Relaxed structures from a DFT study of a Ga vacancy near the interface of Al2O3 on Ga-terminated GaAs(001)

They can include metastable forms and reference structures, such as a clean host or a free molecule. Learned potentials proposed many of the starting structures, and made any amorphous part.

A periodic cell (Al56As48Ga55H2O95, charge +1), relaxed in r2SCAN:
256
Lattice="11.3358 0 0 0 11.3358 0 -0.0466 0.1965 31.2178" pbc="T T T"
Ga 8.681 8.698 0.172
Ga 2.594 8.83 0.246
Ga 8.175 2.747 0.287
O 1.767 4.115 0.254
Ga 5.8 5.524 0.348
Ga 0.145 11.265 0.316
Ga 5.281 0.482 0.498
Ga 2.882 2.915 0.979
As 9.82 4.309 1.407
As 1.266 7.173 1.494
As 7.064 7.291 1.507
As 4.105 10.079 1.721
As 9.895 10.082 1.747
As 1.339 1.36 1.917
As 6.961 1.478 1.901
As 4.366 4.465 1.974
Ga 8.456 5.765 2.93
Ga 11.224 2.989 3.005
Ga 5.606 8.634 3.022
Ga 2.691 5.867 3.057
Ga 11.292 8.561 3.062
Ga 8.449 0.064 3.213
Ga 2.778 0.04 3.304
Ga 5.698 2.995 3.349
As 9.838 1.595 4.527
As 1.312 4.384 4.474
As 9.834 7.161 4.462
As 4.147 7.269 4.488
As 4.186 1.543 4.628
As 7.123 4.471 4.591
As 1.308 9.962 4.597
As 6.986 9.994 4.556
Ga 11.247 0.135 5.928
Ga 5.574 5.847 5.909
Ga 11.243 5.786 5.919
Ga 8.425 8.57 5.926
Ga 5.606 0.119 5.999
Ga 2.721 2.985 5.951
Ga 8.462 2.991 5.991
Ga 2.76 8.624 6
As 4.158 4.422 7.336
As 9.826 10.041 7.335
As 1.314 1.549 7.376
As 7.012 1.577 7.386
As 9.852 4.399 7.413
As 1.307 7.207 7.374
As 6.98 7.219 7.389
As 4.158 10.068 7.413
Ga 8.431 0.131 8.753
Ga 2.744 0.166 8.819
Ga 5.566 3.013 8.767
Ga 11.239 2.955 8.803
Ga 2.736 5.814 8.768
Ga 8.389 5.795 8.806
Ga 5.57 8.65 8.806
Ga 11.228 8.646 8.787
As 9.804 1.539 10.221
As 4.157 1.632 10.222
As 1.324 4.395 10.18
As 4.125 7.237 10.212
As 9.782 7.24 10.221
As 1.319 10.06 10.227
As 7.006 10.088 10.182
As 6.956 4.401 10.256
Ga 11.237 0.143 11.632
Ga 5.631 0.215 11.563
Ga 8.362 2.933 11.641
Ga 2.727 3.057 11.646
Ga 11.227 5.791 11.568
Ga 8.335 8.649 11.639
Ga 5.522 5.851 11.652
Ga 2.73 8.648 11.662
As 1.305 1.622 13.023
As 9.801 4.388 12.983
As 9.811 10.024 13.026
As 4.23 10.147 12.954
As 6.946 1.565 13.148
As 4.072 4.524 13.133
As 1.265 7.182 13.056
As 6.837 7.322 13.111
Ga 2.809 0.216 14.323
Ga 8.355 5.839 14.291
Ga 11.242 3.048 14.445
Ga 5.404 3.016 14.484
Ga 11.128 8.538 14.463
Ga 8.427 11.388 14.464
Ga 5.477 8.856 14.627
Ga 2.572 5.846 14.663
As 1.553 9.88 15.564
As 6.948 4.458 15.723
As 9.942 1.457 15.794
As 9.719 7.017 15.869
As 4.063 1.595 15.972
As 3.402 8.15 16.044
As 1.28 4.306 16.056
As 7.148 9.994 16.066
Ga 8.255 2.819 16.923
Ga 0.304 11.441 17.023
Ga 5.795 0.338 17.13
Ga 5.767 5.869 17.304
Ga 0.063 5.964 17.405
H 4.265 5.624 17.492
Ga 8.227 8.114 17.452
Ga 2.421 2.661 17.602
O 3.844 8.324 17.711
O 0.697 7.611 17.775
O 6.96 1.707 17.857
O 6.575 7.325 18.1
O 1.338 1.192 18.196
O 8.698 3.635 18.478
O 11.096 10.443 18.451
O 4.792 10.886 18.552
Al 11.229 8.714 18.805
O 9.421 8.109 18.913
O 2.981 3.766 18.979
O 11.252 4.962 18.969
Al 3.7 9.429 19.113
O 2.115 9.95 19.412
Al 7.561 2.252 19.505
Al 1.09 11.318 19.636
Al 10.06 3.728 19.689
Al 6.029 7.553 19.898
Al 5.283 0.406 19.993
O 6.434 3.615 20.083
Al 4.466 3.762 20.148
Al 1.4 4.64 20.13
O 6.985 0.589 20.236
O 9.211 2.115 20.202
O 5.109 5.824 20.157
O 1.932 6.465 20.253
O 0.408 3.043 20.353
O 4.263 8.18 20.428
O 4.454 1.937 20.544
O 7.541 6.751 20.458
O 6.424 9.23 20.504
Al 9.015 7.684 20.637
O 0.016 8.474 20.593
Al 7.318 5.032 20.836
O 9.112 4.681 20.935
Al 3.578 6.478 20.858
O 10.98 11.221 20.852
O 1.918 0.863 21.06
O 4.369 10.776 21.141
O 3.176 4.514 21.256
O 8.898 9.31 21.308
Al 7.513 10.459 21.271
Al 9.817 1.075 21.393
Al 0.63 6.952 21.411
Al 10.584 9.712 21.648
Al 3.528 0.915 21.704
Al 0.971 2.172 21.748
O 0.415 5.159 21.699
Al 5.107 9.302 22.017
O 9.984 6.991 22.05
O 8.59 0.284 22.258
Al 10.071 5.145 22.433
O 6.794 5.126 22.531
O 10.805 1.835 22.654
O 3.631 6.632 22.705
O 6.518 10.315 22.848
O 2.133 2.77 22.909
O 6.067 7.85 22.91
Al 2.947 4.406 23.031
O 1.094 7.601 23.004
O 6.7 2.088 23.278
Al 5.41 6.166 23.263
O 3.709 9.352 23.339
O 4.046 0.784 23.377
O 9.062 3.805 23.402
O 10.855 9.652 23.374
Al 7.279 3.753 23.558
O 4.606 4.41 23.581
Al 2.696 7.874 23.732
Al 7.697 0.325 23.793
Al 10.708 7.527 23.865
Al 7.128 8.869 24.019
Al 9.89 2.405 24.065
O 10.712 5.739 24.057
O 1.559 0.654 24.295
Al 5.353 1.563 24.261
Al 3.144 10.837 24.368
Al 0.467 10.63 24.517
O 2.063 4.448 24.604
O 8.289 10.14 24.551
Al 1.574 2.554 24.664
O 8.868 7.755 24.675
O 8.797 1.349 24.886
O 11.196 3.034 25.033
O 5.304 6.294 25.014
O 1.877 9.629 24.974
O 6.459 0.48 25.225
O 6.795 4.182 25.182
O 4.636 2.622 25.443
Al 4.99 4.444 25.356
O 2.414 7.151 25.434
Al 10.908 4.758 25.461
Al 9.538 9.344 25.484
O 11.108 8.135 25.58
O 6.11 8.939 25.564
O 10.668 10.74 25.843
O 4.036 11.352 25.865
Al 2.288 5.451 26.052
Al 1.422 8.425 26.212
Al 5.861 7.317 26.3
O 2.058 2.273 26.409
O 9.41 5.1 26.362
Al 5.684 10.498 26.367
Al 7.823 1.135 26.457
Al 8.977 7.072 26.506
Al 3.727 1.678 26.577
Al 7.603 4.551 26.728
O 3.816 4.853 26.652
O 0.667 5.228 26.78
O 7.343 6.485 26.78
O 7.952 2.771 27.066
O 8.911 8.892 27.081
O 4.648 7.222 27.574
Al 10.565 11.062 27.57
O 6.71 11.467 27.626
O 2.124 8.999 27.748
O 9.105 0.668 27.827
Al 0.886 2.283 27.802
O 4.853 9.823 27.838
O 6.097 4.514 27.851
O 0.724 0.537 28.041
O 10.702 3.152 28.023
O 9.938 6.897 28.016
Al 10.411 5.164 28.14
O 4.384 1.645 28.189
Al 4.558 5.529 28.271
Al 3.777 8.518 28.396
Al 9.04 2.649 28.463
O 11.034 9.678 28.534
O 8.667 4.501 28.805
Al 9.676 8.533 28.77
Al 4.865 11.291 28.777
Al 1.452 10.336 28.926
O 1.896 2.838 29.134
O 3.064 5.391 29.102
Al 7.72 11.444 29.237
Al 6.991 4.867 29.333
O 3.057 11.281 29.296
Al 3.177 1.714 29.521
O 0.127 5.354 29.604
O 8.441 9.826 29.716
Al 1.746 4.586 29.792
O 5.719 6.053 29.752
O 8.302 1.839 29.905
O 3.532 8.486 30.076
O 6.032 11.441 30.1
H 10.789 0.964 30.398
O 9.799 7.72 30.488
O 1.197 10.153 30.717
O 6.915 4.235 30.967
O 3.966 1.984 31.051
Ga 10.88 6.263 31.159

A periodic cell (Al56As48Ga55H2O95, charge +3), relaxed in r2SCAN:
256
Lattice="11.3358 0 0 0 11.3358 0 -0.0466 0.1965 31.2178" pbc="T T T"
Ga 8.669 8.706 0.16
Ga 2.586 8.832 0.219
Ga 8.159 2.751 0.265
O 1.728 4.113 0.261
Ga 5.78 5.541 0.328
Ga 0.139 11.263 0.3
Ga 5.267 0.491 0.471
Ga 2.871 2.919 0.954
As 9.814 4.31 1.39
As 1.26 7.176 1.478
As 7.058 7.296 1.503
As 4.096 10.083 1.704
As 9.893 10.083 1.742
As 1.339 1.357 1.907
As 6.953 1.479 1.889
As 4.354 4.467 1.958
Ga 8.455 5.766 2.914
Ga 11.221 2.992 2.99
Ga 2.683 5.872 3.043
Ga 5.606 8.641 3.009
Ga 11.296 8.561 3.05
Ga 8.449 0.07 3.201
Ga 2.787 0.039 3.295
Ga 5.694 2.996 3.33
As 9.834 7.164 4.446
As 9.836 1.602 4.518
As 1.306 4.391 4.46
As 4.144 7.275 4.473
As 6.984 10.003 4.544
As 4.185 1.551 4.615
As 7.118 4.473 4.573
As 1.31 9.968 4.582
Ga 11.25 0.139 5.931
Ga 11.244 5.792 5.926
Ga 5.578 5.854 5.91
Ga 8.432 8.574 5.925
Ga 5.612 0.125 6.002
Ga 2.722 2.992 5.951
Ga 8.462 2.996 5.993
Ga 2.77 8.628 6.002
As 4.162 4.427 7.326
As 9.829 10.045 7.327
As 1.318 1.559 7.368
As 7.012 1.587 7.381
As 9.849 4.411 7.407
As 1.309 7.219 7.365
As 6.987 7.226 7.378
As 4.16 10.079 7.405
Ga 8.44 0.135 8.766
Ga 2.75 0.174 8.836
Ga 5.577 3.024 8.791
Ga 11.249 2.966 8.815
Ga 2.749 5.819 8.779
Ga 8.396 5.806 8.834
Ga 5.581 8.656 8.815
Ga 11.233 8.651 8.808
As 4.162 1.642 10.224
As 9.815 1.551 10.21
As 1.327 4.415 10.179
As 4.143 7.238 10.201
As 9.79 7.252 10.236
As 1.324 10.069 10.229
As 7.019 10.088 10.178
As 6.963 4.416 10.272
Ga 5.649 0.218 11.582
Ga 11.24 5.803 11.615
Ga 11.243 0.159 11.651
Ga 8.393 2.943 11.663
Ga 2.739 3.079 11.667
Ga 5.534 5.871 11.697
Ga 2.745 8.639 11.662
Ga 8.339 8.654 11.681
As 4.261 10.106 12.925
As 1.315 1.641 13.017
As 9.825 4.389 13.016
As 9.825 10.037 13.035
As 6.984 1.564 13.136
As 4.062 4.553 13.148
As 1.294 7.2 13.072
As 6.852 7.335 13.154
Ga 2.832 0.193 14.256
Ga 8.384 5.84 14.353
Ga 5.442 3.031 14.452
Ga 11.292 3.072 14.505
Ga 11.158 8.567 14.488
Ga 8.446 11.381 14.512
Ga 2.559 5.864 14.743
Ga 5.481 8.883 14.69
As 1.586 9.918 15.561
As 6.931 4.464 15.75
As 4.114 1.541 15.831
As 9.966 1.474 15.811
As 9.75 7.075 15.885
As 3.41 8.22 16.144
As 7.167 9.99 16.106
As 1.292 4.332 16.154
Ga 8.27 2.841 16.922
Ga 0.352 0.15 17.02
Ga 5.819 0.374 17.137
H 4.151 5.825 17.285
Ga 5.679 5.864 17.304
Ga 2.632 2.61 17.531
Ga 0.047 6.088 17.509
Ga 8.219 8.065 17.536
O 6.986 1.726 17.85
O 0.886 7.652 17.784
O 3.86 8.488 17.793
O 6.52 7.287 18.115
O 1.446 1.219 18.18
O 8.72 3.664 18.467
O 11.212 10.467 18.46
O 3.684 3.58 18.609
O 4.757 11.033 18.555
O 9.353 7.92 18.921
Al 0.609 8.888 18.931
O 11.216 5.054 19.044
Al 3.789 9.561 19.26
O 2.078 9.909 19.42
Al 7.576 2.261 19.501
Al 1.08 11.412 19.626
Al 10.038 3.755 19.695
Al 5.99 7.526 19.904
Al 5.279 0.492 20.022
O 6.495 3.617 20.116
Al 4.569 3.767 20.104
O 5.037 5.791 20.15
O 6.986 0.599 20.227
O 9.215 2.138 20.199
Al 1.224 4.761 20.308
O 1.826 6.542 20.304
O 0.406 3.102 20.358
O 7.47 6.744 20.529
O 4.225 8.161 20.477
O 6.363 9.236 20.458
Al 8.966 7.671 20.606
O 0.074 8.553 20.619
O 4.497 1.967 20.687
Al 3.505 6.467 20.821
O 10.968 11.273 20.845
Al 7.348 5.024 20.873
O 1.91 0.897 21.024
O 9.125 4.698 20.965
O 4.276 10.738 21.032
O 3.023 4.479 21.08
Al 7.483 10.445 21.244
O 8.869 9.313 21.255
Al 9.782 1.093 21.403
Al 0.537 7.027 21.487
Al 10.539 9.75 21.621
Al 3.498 0.923 21.718
Al 0.947 2.185 21.745
O 0.38 5.2 21.83
O 9.977 7.028 22.031
Al 5.065 9.275 22.013
O 8.566 0.268 22.25
Al 10.013 5.176 22.494
O 10.775 1.867 22.646
O 6.794 5.119 22.551
O 3.541 6.547 22.677
O 6.47 10.303 22.81
O 2.132 2.773 22.882
Al 2.903 4.445 22.944
O 6.013 7.835 22.893
O 1.044 7.622 23.068
Al 5.379 6.139 23.22
O 6.675 2.059 23.267
O 3.66 9.316 23.323
O 4.038 0.704 23.357
O 9.023 3.812 23.43
O 10.809 9.677 23.358
O 4.577 4.38 23.475
Al 7.238 3.727 23.564
Al 2.667 7.836 23.738
Al 7.667 0.339 23.783
Al 10.662 7.574 23.902
Al 7.088 8.865 24.004
Al 9.87 2.416 24.076
O 10.628 5.786 24.1
Al 5.313 1.536 24.238
O 1.531 0.664 24.267
Al 3.103 10.812 24.369
O 8.232 10.149 24.543
Al 0.426 10.645 24.511
Al 1.569 2.582 24.647
O 2.071 4.464 24.567
O 8.823 7.779 24.671
O 8.766 1.36 24.884
O 11.184 3.063 25.016
O 5.214 6.272 24.966
O 1.831 9.65 24.996
O 6.423 0.482 25.222
O 6.705 4.148 25.173
Al 4.896 4.423 25.282
O 4.538 2.608 25.371
O 2.382 7.158 25.445
Al 10.853 4.771 25.477
O 6.054 8.925 25.535
Al 9.482 9.369 25.496
O 11.061 8.169 25.604
O 10.617 10.766 25.835
O 4.003 11.339 25.858
Al 2.258 5.449 26.036
Al 1.387 8.435 26.219
Al 5.789 7.297 26.253
O 2.021 2.279 26.399
O 9.354 5.089 26.382
Al 5.653 10.486 26.352
Al 7.786 1.143 26.454
Al 8.915 7.076 26.505
Al 3.684 1.667 26.554
O 3.786 4.836 26.641
Al 7.532 4.543 26.698
O 7.279 6.471 26.72
O 0.639 5.234 26.77
O 7.922 2.78 27.068
O 8.852 8.895 27.085
O 4.607 7.205 27.556
Al 10.539 11.077 27.565
O 6.676 11.466 27.62
O 9.07 0.671 27.831
Al 0.861 2.291 27.795
O 2.101 8.996 27.758
O 4.834 9.812 27.828
O 6.086 4.507 27.875
O 0.701 0.543 28.04
O 10.677 3.155 28.016
O 9.877 6.895 28.017
O 4.359 1.646 28.16
Al 10.366 5.163 28.15
Al 4.548 5.513 28.259
Al 3.76 8.51 28.389
Al 9.016 2.658 28.462
O 11.004 9.685 28.52
Al 4.855 11.293 28.749
Al 9.645 8.54 28.757
O 8.672 4.491 28.864
Al 1.432 10.343 28.907
O 1.87 2.834 29.136
O 3.088 5.351 29.142
Al 7.7 11.446 29.224
Al 6.989 4.877 29.343
O 3.044 11.281 29.289
Al 3.163 1.715 29.498
O 0.121 5.369 29.591
O 5.732 6.085 29.745
O 8.421 9.831 29.72
Al 1.731 4.58 29.791
O 8.283 1.839 29.907
O 3.537 8.466 30.076
O 6.011 11.447 30.087
H 10.769 0.979 30.408
O 9.79 7.729 30.488
O 1.182 10.15 30.705
O 3.95 1.989 31.036
O 6.889 4.243 30.981
Ga 10.867 6.272 31.135

A periodic cell (Al56As48Ga55H2O95, charge +1, net moment 2 μB), relaxed in r2SCAN:
256
Lattice="11.3358 0 0 0 11.3358 0 -0.0466 0.1965 31.2178" pbc="T T T"
Ga 8.674 8.701 0.155
Ga 2.591 8.824 0.221
Ga 8.17 2.744 0.26
O 1.731 4.087 0.264
Ga 5.801 5.517 0.326
Ga 0.144 11.254 0.308
Ga 5.277 0.473 0.477
Ga 2.874 2.9 0.969
As 9.827 4.293 1.385
As 1.273 7.156 1.473
As 7.074 7.272 1.498
As 4.114 10.057 1.705
As 9.903 10.06 1.741
As 1.348 1.333 1.916
As 6.97 1.459 1.879
As 4.373 4.443 1.953
Ga 8.469 5.739 2.912
Ga 11.229 2.966 2.987
Ga 2.697 5.841 3.033
Ga 11.303 8.533 3.045
Ga 5.618 8.608 3.007
Ga 8.456 0.043 3.196
Ga 5.705 2.967 3.325
Ga 2.792 11.344 3.294
As 9.856 7.123 4.446
As 9.854 1.561 4.514
As 1.331 4.348 4.456
As 4.167 7.224 4.469
As 7.007 9.96 4.542
As 4.207 1.508 4.613
As 7.141 4.431 4.57
As 1.326 9.922 4.584
Ga 11.261 0.093 5.921
Ga 2.739 2.942 5.942
Ga 11.267 5.746 5.91
Ga 5.597 5.799 5.9
Ga 8.453 8.531 5.916
Ga 5.628 0.079 5.988
Ga 8.475 2.95 5.981
Ga 2.783 8.573 5.981
As 4.194 4.358 7.329
As 9.857 9.988 7.332
As 1.343 1.493 7.363
As 7.042 1.524 7.375
As 9.881 4.349 7.391
As 1.343 7.155 7.361
As 7.016 7.164 7.369
As 4.189 10.005 7.383
Ga 2.767 0.079 8.802
Ga 8.453 0.072 8.761
Ga 5.595 2.939 8.783
Ga 11.26 2.899 8.793
Ga 8.429 5.742 8.803
Ga 2.78 5.759 8.761
Ga 5.609 8.595 8.793
Ga 11.277 8.595 8.794
As 1.368 4.33 10.148
As 4.206 1.487 10.203
As 9.85 1.465 10.206
As 7.003 4.34 10.238
As 4.169 7.189 10.194
As 9.829 7.191 10.209
As 1.376 9.986 10.246
As 7.034 10.014 10.179
Ga 2.736 2.898 11.568
Ga 8.4 2.851 11.631
Ga 11.289 5.748 11.554
Ga 5.605 5.836 11.634
Ga 5.633 11.396 11.642
Ga 2.828 8.598 11.708
Ga 8.384 8.598 11.656
Ga 11.275 11.406 11.651
As 9.88 4.309 12.917
As 1.359 1.52 13.038
As 4.168 4.334 12.958
As 9.868 9.958 13.046
As 7.001 1.449 13.114
As 1.329 7.152 13.069
As 6.9 7.295 13.117
As 4.3 9.987 13.124
Ga 8.43 5.756 14.21
Ga 2.482 5.41 14.298
Ga 2.843 0.116 14.429
Ga 5.472 2.904 14.434
Ga 11.254 2.963 14.438
Ga 8.489 11.339 14.508
Ga 11.216 8.525 14.55
Ga 5.585 8.689 14.892
As 6.944 4.452 15.552
As 1.505 9.912 15.724
As 9.893 1.505 15.826
As 9.763 6.965 15.798
As 4.093 1.59 15.965
As 1.296 4.278 16.03
As 7.253 9.995 16.152
As 4.059 7.708 16.681
Ga 8.201 2.919 16.893
Ga 0.231 0.147 17.026
Ga 5.664 5.815 17.126
Ga 5.854 0.378 17.174
Ga 0.097 6.008 17.39
Ga 8.284 7.974 17.448
Ga 2.409 2.655 17.644
O 0.69 7.659 17.758
O 6.964 1.794 17.856
H 5.041 4.653 17.975
O 6.783 7.056 18.043
O 1.285 1.235 18.196
O 4.553 8.373 18.33
O 8.699 3.691 18.453
O 11.086 10.458 18.472
O 4.773 11.131 18.575
Al 11.214 8.729 18.821
O 11.268 4.987 18.915
O 9.45 8.044 18.923
O 2.866 3.833 18.987
O 2.184 10.025 19.367
Al 7.556 2.38 19.501
Al 3.852 9.663 19.482
Al 5.894 7.616 19.646
Al 1.082 11.328 19.629
Al 10.045 3.811 19.682
Al 5.263 0.635 20.01
O 6.425 3.72 20.1
Al 4.444 3.967 20.075
Al 1.395 4.699 20.128
O 4.967 5.945 20.14
O 6.966 0.703 20.245
O 9.177 2.232 20.245
O 1.891 6.543 20.256
O 0.364 3.119 20.368
O 6.295 9.297 20.39
O 7.392 6.869 20.478
O 4.409 2.103 20.584
Al 8.911 7.704 20.629
O 0.028 8.566 20.607
Al 7.278 5.146 20.822
O 4.1 8.306 20.804
O 10.943 11.275 20.841
O 9.08 4.827 20.884
Al 3.506 6.591 20.946
O 1.879 0.916 21.046
O 4.324 10.875 21.074
O 8.826 9.361 21.222
Al 7.428 10.495 21.202
O 3.119 4.596 21.252
Al 9.776 1.126 21.38
Al 0.597 7.031 21.407
Al 10.502 9.768 21.624
Al 3.478 1.038 21.706
Al 0.932 2.223 21.736
O 0.354 5.244 21.672
O 9.928 7.083 22.052
Al 5.06 9.292 22.061
O 8.561 0.294 22.229
Al 10.026 5.223 22.408
O 6.767 5.186 22.528
O 10.777 1.86 22.652
O 3.559 6.595 22.814
O 6.48 10.336 22.808
O 2.121 2.812 22.89
Al 2.944 4.481 23.026
O 1.059 7.653 23.015
O 6.034 7.881 22.965
O 6.677 2.114 23.254
Al 5.39 6.197 23.283
O 4.018 0.817 23.367
O 9.03 3.848 23.351
O 3.685 9.396 23.399
O 10.788 9.684 23.362
Al 7.242 3.789 23.52
O 4.604 4.406 23.586
Al 7.663 0.361 23.755
Al 10.667 7.589 23.842
Al 2.657 7.914 23.76
Al 9.855 2.457 24.041
O 10.663 5.797 24.043
Al 7.109 8.893 24.023
Al 5.325 1.608 24.239
O 1.526 0.69 24.281
Al 3.102 10.875 24.369
O 8.244 10.188 24.548
Al 0.42 10.671 24.489
Al 1.549 2.594 24.64
O 2.035 4.484 24.596
O 8.816 7.804 24.67
O 8.763 1.393 24.861
O 11.168 3.079 25.009
O 5.286 6.299 25.039
O 1.816 9.67 24.981
O 6.422 0.512 25.205
O 6.785 4.196 25.163
Al 4.974 4.461 25.361
Al 10.896 4.803 25.431
O 4.625 2.645 25.453
O 2.374 7.19 25.46
Al 9.495 9.386 25.473
O 11.054 8.162 25.581
O 6.095 8.961 25.574
O 10.632 10.777 25.828
O 3.998 11.378 25.869
Al 2.268 5.483 26.044
Al 1.369 8.462 26.215
Al 5.851 7.339 26.305
Al 5.652 10.525 26.341
Al 7.792 1.166 26.426
O 2.033 2.301 26.392
O 9.399 5.123 26.351
Al 8.971 7.103 26.489
Al 3.701 1.703 26.568
Al 7.594 4.577 26.698
O 3.785 4.872 26.662
O 0.644 5.255 26.774
O 7.339 6.508 26.779
O 7.938 2.796 27.057
O 8.891 8.923 27.081
O 4.634 7.234 27.58
Al 10.544 11.083 27.555
O 6.679 11.496 27.61
O 2.101 9.019 27.749
O 9.077 0.68 27.815
Al 0.873 2.299 27.786
O 6.091 4.535 27.836
O 4.835 9.843 27.822
O 0.706 0.554 28.033
O 10.692 3.166 28.01
O 9.932 6.918 28.005
Al 10.414 5.183 28.113
O 4.363 1.669 28.181
Al 4.552 5.539 28.268
Al 9.031 2.671 28.446
Al 3.762 8.541 28.379
O 11.017 9.702 28.525
Al 4.864 11.317 28.748
O 8.676 4.516 28.81
Al 9.663 8.551 28.753
Al 1.437 10.357 28.91
O 1.877 2.838 29.132
O 3.103 5.355 29.168
Al 7.712 11.457 29.207
Al 6.997 4.883 29.313
O 3.047 11.29 29.287
Al 3.163 1.719 29.512
O 0.135 5.367 29.587
O 5.741 6.078 29.744
O 8.43 9.838 29.713
Al 1.742 4.577 29.801
O 8.3 1.849 29.89
O 3.534 8.476 30.063
O 6.024 11.452 30.081
H 10.777 0.968 30.411
O 9.797 7.728 30.478
O 1.192 10.148 30.705
O 6.908 4.23 30.947
O 3.956 1.974 31.047
Ga 10.872 6.267 31.131
